Computed values

When one Ne atom in SnO2 in non-crystalline form (guest in the most stable position of one cell, its centre 2.7 Å from the nearest atom of the empty glass, nearest guest–host pair Ne–O at 2.73 Å) is calculated with rev-vdW-DF2 on r2SCAN+rVV10 geometries (remark: not checked against measurements; a learned potential made the glass), the E_sol (vs. free gas, < 0 if bound) is -0.02 eV. When the Pt_Ir defect in IrSi (Pnma) is calculated with DFT (r2SCAN) (remark: not checked against measurements), the solution energy of Pt relative to bulk Pt and bulk Ir is -0.28 eV. We ran DFT (r2SCAN) on the Li_Ta defect in TaB2 (P6/mmm) (remark: not checked against measurements; the ideal crystal is unstable in this method) and found that its solution energy of Li relative to bulk Li and bulk Ta is -0.76 eV. We ran PBEsol on rescaled r2SCAN geometries on the Br_i defect in AlTiN2 (I4_1/amd) (energetically most favorable site, gaseous Br2 as the Br reservoir) (remark: not checked against measurements; the small cell strains the interstitial, raising its energy) and found that its solution energy E_sol excluding zero-point energy is 9.33 eV and its impurity solution energy after r2SCAN zero-point correction is 9.36 eV.